DFT results

r2SCAN+D3(BJ) predicts that rhombohedral LaH₂I (space group R3̄m, rhombohedral) has an incompressibility of 32 GPa.